Task: estimate the vdW-DF-cx result for Sc$_{2}$In (P6$_{3}$/mmc).
Answer: mean atomic volume 22.6 Å³ per atom